Calculated properties

According to HSE06 with spin–orbit coupling, electrons in the conduction band of HfBe5 (P6/mmm, No. 191) has a S at carrier concentration 1e+18 cm⁻³ and T = 300 K of 10 uV/K, a S at carrier concentration 1e+19 cm⁻³ and T = 300 K of 10 uV/K, a S at carrier concentration 1e+20 cm⁻³ and T = 300 K of 9 uV/K and a S at carrier concentration 1e+21 cm⁻³ and T = 300 K of 9 uV/K.
According to r²SCAN, AgPtF6 (P-1, No. 2) has a DOS-weighted average phonon frequency ω_av of 279 cm^-1, a Debye temperature from the mean phonon frequency of 535 K, a maximum phonon gap width Δω_max of 153 cm^-1, an energy of zero-point lattice vibrations of 51.8 meV/atom and a mass-specific isochoric heat capacity at 298 K of 0.398 J/(g K).